DFT results

Formula; Symmetry; System; Method; Remark; Result
a free-standing (011) film of 6 cation layers cut from polar orthorhombic (Pca21) ZrO2; -; polar axis c, with 1 × (F⁻ added on the positive face and O replaced by F on the negative face) per 38 Å² cell; HSE06 on r²SCAN+rVV10 geometries; "this method missed its lab check; the k-mesh can miss a band edge"; "bulk-referenced ionization potential of the positively polarized surface 9.30 eV; ionisation energy I from bulk E_v at the surface with negative bound charge 7.29 eV"
polar orthorhombic (Pca21) ZrO2 with Ge on 6.25% of the cation sites; -; (001) film at -1% biaxial strain, one quasi-random Zr30Ge2O64 cell, uniform polarization reversal with oxygen crossing the cation planes, through Pbcm; r²SCAN+rVV10; -; "anion switching displacement relative to the cations (mean) 0.780 Å; average dynamical charge per anion along the switching path -2.01 e"
CH2CH(ads) → CH2(ads) + CH(ads) on Ru(10-11); -; -; rev-vdW-DF2; not checked against measurements; energy change of the surface reaction, each species adsorbed on its own -0.96 eV
a-InGaZnO4 at a low density of 5.24 g/cm³; -; "O atom (bonded to 1 In, 1 Ga and 1 Zn; 3.06 Å from the defect) at an O vacancy holding one H (charge +1; as H on metal; the missing O was bonded to 2 In and 2 Zn; nearest metals In at 2.0 Å, Zn at 2.2 Å, In at 2.2 Å, Zn at 2.3 Å and Ga at 3.4 Å)"; r²SCAN; "not checked against measurements; a learned potential made the glass; without the cell's charged background, about 0.2 eV higher per unit of positive charge; with the core hole its sign may differ"; "ΔE_B(O 1s, initial state) with respect to the pristine-film O average -0.09 eV; change in the atom's initial-state O 1s binding energy on introducing the defect -0.04 eV"
[WO2F2(OH)2]2- in aqueous media; -; singlet with an octahedral ligand arrangement; ωB97M-V/SMD//B3LYP-D4 with 12 explicit outer waters; a structure keeps a stray imaginary mode; total outer-water charge (IAO) -0.42 e
ReAl6; Cmcm; point defect V_Re; r²SCAN; -; Ω_rel (supercell size: 112 sites) -6.8 Å3
monoclinic HfO2; P21/c; Al on Hf's site next to N on O's site, charge -1, spin 1/2, on the O site with 3 Hf at a mean 2.08 Å, about C1 symmetry, nucleus: O with 3 Hf at 2.04 to 2.14 Å, 2.81 Å from the atom with the most spin; HSE; this charge is never the stable one; "smallest-magnitude principal value of the ¹⁷O hyperfine tensor -6.25 MHz; oxygen-17 hyperfine interaction tensor eigenvalue with the middle absolute value -6.49 MHz; principal component of A(¹⁷O) with the largest absolute value -21.2 MHz; core-polarization contribution to the ¹⁷O isotropic hyperfine coupling constant 3.90 MHz"
zinc-blende AlAs; F-43m; Ti on Al's site; r²SCAN; the spin is unsure; "no. of unpaired e⁻ (charge +1) 0.0; no. of unpaired e⁻ (charge 0) 1; no. of unpaired e⁻ (charge -1) 2; μ_Ti in the PAW sphere at defect charge state q = 0 0.90 Bohr magnetons; μ_Ti in the PAW sphere at defect charge state q = -1 1.48 Bohr magnetons"
N dangling bond bonded to two Ga and one Al, close to the interface of Si3N4 on polar Al0.25Ga0.75N faces; -; 0.8 Å into the Al0.25Ga0.75N from interface 2, the N face, (000-1), of Al0.25Ga0.75N against Si3N4, total charge 0, reaction: N• + H2 → N-H + H; HSE; "one path at one site in one model; the released atom ends up bonded, not free; more than one step, with one saddle converged; not checked against measurements"; energy of the transition state with respect to the neutral dangling bond plus free H2 0.54 eV
free pair of neutral scandium and tellurium atoms; -; collision treated classically, repulsive wall only, lowest state found, as a function of relative translational energy; scalar-relativistic CCSD(T); not checked against measurements; "momentum transfer cross-section σ_mt at a collision energy of 100 eV 4.88 Å²; momentum transfer cross-section σ_mt at a collision energy of 300 eV 2.91 Å²; momentum transfer cross-section σ_mt at a collision energy of 1000 eV 1.47 Å²; momentum transfer cross-section σ_mt at a collision energy of 3000 eV 0.738 Å²"
V_O with NH added, near the amorphous Al2O3/amorphous InGaZnO4 interface; -; depth in a-InGaZnO4 = 0.7 Å, relative to interface 2; r²SCAN; "one site in one model; a metastable level in HSE06; the glass itself may hold the carrier; the same calculation in HSE06 missed its lab check"; trap energy E_T − E_V for the +1/0 transition, with respect to the a-InGaZnO4 valence band 0.00 eV
H2O2 adsorbed on chlorinated rutile TiO2(110), with 2.6 terminal Cl and 2.6 bridging Cl per nm²; -; coverage 0.87 per nm², intact; r²SCAN+rVV10; at best metastable, as a reacted form is lower in r2SCAN+rVV10; "total Bader charge summed over the adsorbate atoms, net of nuclear charge 0.04 e; vacuum-level change caused by the adsorbate -0.28 eV"
one Na atom on a perfect, vacancy-free 1T-HfSe2 ML sheet (freestanding); -; in its adsorbed configuration; r²SCAN+rVV10; -; "QTAIM charge of Na 0.90 e; minimum Na–Se separation 2.83 Å"
methylated amorphous SiO2 (a model of SiOCH), with 2.8 Si-CH3 and 1.4 OH per nm²; -; reaction O-H* + SiMe2Cl2 → O-SiMe2Cl* + HCl (SiMe2Cl2 = dichlorodimethylsilane), 1.45 nm² cell; r²SCAN+rVV10; "one patch of a glass that a learned potential made; the slab may have a lower form"; "H–Cl separation at the saddle point for the bond that forms 2.16 Å; Si–O separation at the saddle point for the bond that forms 2.03 Å; d_TS(O–H) of the bond cleaved in the reaction 0.98 Å; d_TS(Si–Cl) of the bond cleaved in the reaction 2.24 Å; lower bound for the imaginary normal-mode frequency of the first-order saddle point 69 cm⁻¹; ZPE correction to the transition-state energy, relative to the separated reactants 0.03 eV"
reaction HMe-amd* → Me-amd* + H* on Si-terminated CoSi2(111); -; HMe-amd: N,N'-dimethylacetamidine, Me-amd: N,N'-dimethylacetamidinate; RPBE//rev-vdW-DF2; not checked against measurements; energy change of the surface reaction, each species adsorbed on its own -0.05 eV
single Rh adatom on the Al/Rh-terminated surface of the CsCl-type RhAl(211) slab; -; unreconstructed surface; GGA-PBEsol; "not checked against measurements; this ideal face wouldn't be stable in equilibrium"; ΔE_f^eff vs. stoichiometric bulk at 300 °C 1.22 eV